Simulation summary

LiAg3Cl4 (P-43m), biaxial ε_∥ = -3%, (001) plane
functional: GFN1-xTB (tight binding)
computed smallest direct gap: 3.038 eV